4H-SiC:Bi (P63mc, 1.56% of Si sites, [Bi] = 7.6×10²⁰ cm⁻³) (ordered array of neutral impurities on quasi-cubic (k) sites, 4 nearest-neighbor C, pure host's r2SCAN lattice, local symmetry 3m, spin-orbit coupling neglected) was studied in LAK on r2SCAN geometries (remark: not checked against measurements; another form is close in energy, and other methods may prefer it; one dopant per cell can't show mixed charge states), where its number of free carriers per dopant atom in the host bands equals 0.00.
Within r2SCAN meta-GGA, 1.5×10²¹ cm⁻³ C-doped Si3Ge (P-4m2 host, Ge-site dopant fraction 12.5%) (neutral dopants arranged periodically in an ordered alloy, fixed undoped r2SCAN cell, without spin-orbit interaction) (remark: not checked against measurements) is found to have a number of free carriers per dopant atom in the host bands of 0.00.